DFT results

ωB97M-V/SMD//B3LYP-D4 with no outer waters predicts that aqueous [Ru(C2H6O7P2)(H2O)4] (octahedral, singlet, ligand bound by 2 phosphoryl O, protonated at alcohol O and phosphoryl O ×2; ligand, in any protonation state: 1-hydroxyethane-1,1-diphosphonate) has an E(HOMO) of -7.872 eV, an E_LUMO (possibly a diffuse state) of 0.601 eV, a continuum solvation energy of -191.9 kJ mol⁻¹ and a magnitude of the dipole moment of 12.32 D.